tetragonal VB2 (I41/amd) by r2SCAN => total magnetic moment per atom 0.0 μB per atom
Mn2Ni3Si (P63/mmc) by r2SCAN => total magnetic moment per atom 0.0 μB per atom
Hf2O3S (P21/c) by r2SCAN => total magnetic moment per atom 0.0 μB per atom
triclinic Tm2Be2O5 (P-1) by r2SCAN (remark: 4f moments left out) => total magnetic moment per atom 0.0 μB per atom